Simulation summary

crystal & case & method & remark & ΔBE(Al 2p3/2) vs. the substrate peak [eV] \\
\hline
clean surface of Al₂O₃ in the amorphous phase & surface Al atom (bonded to 4 O, and to Cl of the adsorbate; 1.0 Å below the adsorbate-free surface's top heavy atom) beside reacted BCl3 (split into BCl2 (on Al and O) and Cl (on Al)), at a coverage of 0.90/nm² & HSE06 ΔSCF on r2SCAN+rVV10 geometries & its lab check passed, but had no case like this; one small patch, and a learned potential made the glass; other products may be lower & 0.60 \\
AlN(0001) with 0.75 F per top-layer Al atom & surface Al atom (bonded to 3 N, and to C of the adsorbate; 1.8 Å below the adsorbate-free surface's top heavy atom; one of 2 alike) beside intact adsorbed SiMe3Cl, at a coverage of 1.00/nm² & HSE06 ΔSCF on r2SCAN+rVV10 geometries & its lab check passed, but had no case like this; the slab has an unscreened polarization field; the slab's own field lowers the top's lines by roughly 0.55 eV against the substrate's; at best metastable, as a reacted form is lower; a bond of the surface opens & 0.71 \\